r²SCAN+rVV10 predicts that C3H14F2N2O13S2U2 [No. 4] has a S 3p orbital occupancy per atom of 1.2, a barycentre of the filled part of the S 3p band referenced to the valence band edge Ev of -5.91 eV, a F 2p orbital occupancy per atom of 5.5 and a barycentre of the filled part of the F 2p band referenced to the valence band edge Ev of -3.14 eV.

DFT-r2SCAN gives Zn3Pt2Ge2 [No. 194] a Pt 5d orbital occupancy per atom of 9.1, an occupied Pt 5d band center relative to the Fermi level of -3.98 eV, a Zn 3d orbital occupancy per atom of 10, an occupied Zn 3d band center relative to the Fermi level of -7.69 eV, a Ge 4s orbital occupancy per atom of 1.6 and an occupied Ge 4s band center relative to the Fermi level of -8.55 eV.

DFT-r2SCAN predicts that Ni2Ca3Ge2 [No. 57] has a Ni 3d orbital occupancy per atom of 9.0, an occupied Ni 3d band center relative to the Fermi level of -1.78 eV, a Ge 4s orbital occupancy per atom of 1.6, an occupied Ge 4s band center relative to the Fermi level of -8.63 eV, a Ge 4p orbital occupancy per atom of 3.9 and an occupied Ge 4p band center relative to the Fermi level of -2.41 eV.

r²SCAN+U predicts that CeRbCl4 [No. 62] has a Rb 4p orbital occupancy per atom of 6.0, a barycentre of the filled part of the Rb 4p band referenced to the valence band edge Ev of -9.60 eV, a Ce 5d orbital occupancy per atom of 1.5, a Ce 4f orbital occupancy per atom of 1.2, a barycentre of the filled part of the Ce 4f band referenced to the valence band edge Ev of -0.18 eV and a Cl 3p orbital occupancy per atom of 5.5.

DFT-r2SCAN gives YIrIn2 [Cmcm] an In 5p orbital occupancy per atom of 2.2 and an occupied In 5p band center relative to the Fermi level of -3.13 eV.

DFT-r2SCAN predicts that AlZnIrTi [No. 216] has a Ti 3d orbital occupancy per atom of 3.1, a barycentre of the filled part of the Ti 3d band referenced to the valence band edge Ev of -2.18 eV, an Ir 5d orbital occupancy per atom of 8.1, a barycentre of the filled part of the Ir 5d band referenced to the valence band edge Ev of -3.36 eV, a Zn 3d orbital occupancy per atom of 9.9 and a barycentre of the filled part of the Zn 3d band referenced to the valence band edge Ev of -7.92 eV.

r²SCAN+rVV10 gives C7H8ClNO6 [No. 2] a N 2p orbital occupancy per atom of 3.9, a barycentre of the filled part of the N 2p band referenced to the valence band edge Ev of -7.40 eV, a Cl 3p orbital occupancy per atom of 1.4 and a barycentre of the filled part of the Cl 3p band referenced to the valence band edge Ev of -7.60 eV.

DFT-r2SCAN gives GaNi2Ta2 [No. 65] a Ta 5d orbital occupancy per atom of 4.1, an occupied Ta 5d band center relative to the Fermi level of -2.58 eV, a Ni 3d orbital occupancy per atom of 8.8, an occupied Ni 3d band center relative to the Fermi level of -2.35 eV, a Ga 4s orbital occupancy per atom of 1.1 and an occupied Ga 4s band center relative to the Fermi level of -7.37 eV.

DFT-r2SCAN gives Ag3PdLa2 [No. 25] an Ag 4d orbital occupancy per atom of 9.8 and an occupied Ag 4d band center relative to the Fermi level of -5.10 eV.

r²SCAN+rVV10 gives Zn2Cd2TeSe3 [No. 5] a Cd 4d orbital occupancy per atom of 10, a barycentre of the filled part of the Cd 4d band referenced to the valence band edge Ev of -8.13 eV, a Zn 3d orbital occupancy per atom of 10, a barycentre of the filled part of the Zn 3d band referenced to the valence band edge Ev of -6.50 eV, a Te 5s orbital occupancy per atom of 1.9 and a barycentre of the filled part of the Te 5s band referenced to the valence band edge Ev of -10.79 eV.

DFT-r2SCAN gives BaCa19 [P4/mmm] a Ba 5p orbital occupancy per atom of 6.0 and an occupied Ba 5p band center relative to the Fermi level of -14.33 eV.

r²SCAN+rVV10 gives C17H16ClNO [No. 4] a C 2p orbital occupancy per atom of 2.8, a barycentre of the filled part of the C 2p band referenced to the valence band edge Ev of -4.86 eV, a H 1s orbital occupancy per atom of 0.7, a barycentre of the filled part of the H 1s band referenced to the valence band edge Ev of -5.78 eV, an O 2p orbital occupancy per atom of 4.7 and a barycentre of the filled part of the O 2p band referenced to the valence band edge Ev of -3.09 eV.

r²SCAN+rVV10 predicts that Cs6RaCl8 [Fm-3m] has a Cs 5p orbital occupancy per atom of 6.0, a barycentre of the filled part of the Cs 5p band referenced to the valence band edge Ev of -5.81 eV, a Cl 3p orbital occupancy per atom of 5.8 and a barycentre of the filled part of the Cl 3p band referenced to the valence band edge Ev of -0.34 eV.

DFT-r2SCAN gives GaPdCaGe2 [No. 107] a Ge 4s orbital occupancy per atom of 1.5, an occupied Ge 4s band center relative to the Fermi level of -8.31 eV, a Ge 4p orbital occupancy per atom of 2.8 and an occupied Ge 4p band center relative to the Fermi level of -3.34 eV.

DFT-r2SCAN gives Pd2Ni12Ge7 [No. 174] a Ge 4p orbital occupancy per atom of 3.0 and an occupied Ge 4p band center relative to the Fermi level of -4.53 eV.

r²SCAN+rVV10 gives AlAu2BaSe4 [No. 23] a Ba 5p orbital occupancy per atom of 6.0, an occupied Ba 5p band center relative to the Fermi level of -12.56 eV, an Au 5d orbital occupancy per atom of 9.6, an occupied Au 5d band center relative to the Fermi level of -3.65 eV, an Al 3p orbital occupancy per atom of 1.7 and a Se 4p orbital occupancy per atom of 4.8.

DFT-r2SCAN gives Ga2CuRh4Sc [No. 123] a Ga 4s orbital occupancy per atom of 1.2, an occupied Ga 4s band center relative to the Fermi level of -7.08 eV, a Ga 4p orbital occupancy per atom of 2.2 and an occupied Ga 4p band center relative to the Fermi level of -3.57 eV.

DFT-r2SCAN gives IrInBiO6 [No. 163] an In 5p orbital occupancy per atom of 0.7, an occupied In 5p band center relative to the Fermi level of -4.24 eV, an Ir 5d orbital occupancy per atom of 6.1, an occupied Ir 5d band center relative to the Fermi level of -5.06 eV, an O 2p orbital occupancy per atom of 4.9 and an occupied O 2p band center relative to the Fermi level of -3.41 eV.

r²SCAN+rVV10 gives Na2Rb2GeS4 [No. 15] a Rb 4p orbital occupancy per atom of 6.0, a barycentre of the filled part of the Rb 4p band referenced to the valence band edge Ev of -10.17 eV, a Ge 4s orbital occupancy per atom of 1.2, a barycentre of the filled part of the Ge 4s band referenced to the valence band edge Ev of -9.44 eV, a Ge 4p orbital occupancy per atom of 2.2 and a S 3p orbital occupancy per atom of 5.0.

DFT-r2SCAN predicts that Ga5CuTi4 [No. 83] has a Ti 3d orbital occupancy per atom of 3.0, an occupied Ti 3d band center relative to the Fermi level of -1.53 eV, a Cu 3d orbital occupancy per atom of 9.7, an occupied Cu 3d band center relative to the Fermi level of -3.22 eV, a Ga 4s orbital occupancy per atom of 1.1 and an occupied Ga 4s band center relative to the Fermi level of -6.88 eV.

DFT-r2SCAN predicts that In3Pt4Sc [No. 139] has an In 5p orbital occupancy per atom of 2.2 and an occupied In 5p band center relative to the Fermi level of -4.35 eV.

r²SCAN+U predicts that NiCd2Rb3F9 [No. 164] has a Rb 4p orbital occupancy per atom of 6.0, a barycentre of the filled part of the Rb 4p band referenced to the valence band edge Ev of -8.14 eV, a Cd 4d orbital occupancy per atom of 9.9, a barycentre of the filled part of the Cd 4d band referenced to the valence band edge Ev of -5.57 eV, a Ni 3d orbital occupancy per atom of 8.1 and a barycentre of the filled part of the Ni 3d band referenced to the valence band edge Ev of -1.48 eV.

DFT-r2SCAN predicts that GaPdLaN [No. 129] has a La 5d orbital occupancy per atom of 1.6, an occupied La 5d band center relative to the Fermi level of -3.02 eV, a La 4f orbital occupancy per atom of 0.2, an occupied La 4f band center relative to the Fermi level of -2.43 eV, a Pd 4d orbital occupancy per atom of 9.2 and an occupied Pd 4d band center relative to the Fermi level of -3.32 eV.

DFT-r2SCAN gives YPtGa4 [P-1] an Y 4d orbital occupancy per atom of 2.2, an occupied Y 4d band center relative to the Fermi level of -2.83 eV, a Pt 5d orbital occupancy per atom of 8.9, an occupied Pt 5d band center relative to the Fermi level of -4.01 eV, a Ga 4s orbital occupancy per atom of 1.1 and an occupied Ga 4s band center relative to the Fermi level of -6.87 eV.